Within GGA-PBEsol, Hf0.5Zr0.5O2 in the polar orthorhombic Pca2_1 phase (film orientation (101), biaxial strain -2%, one Hf16Zr16O64 SQS, switching path: uniform, polar ↔ spacer layer swap) (remark: not checked against measurements) is found to have a spontaneous polarization P_s (half the switched charge along c) of 58.7 μC cm⁻².
Within r²SCAN, Y-substituted wurtzite AlN (33.3% cation-site substitution) (film orientation (0001), biaxial strain -1%, one Al32Y16N48 SQS, switching path: uniform, via layered hexagonal) is found to have a spontaneous polarization P_s (half the switched charge along c) of 111.6 μC cm⁻².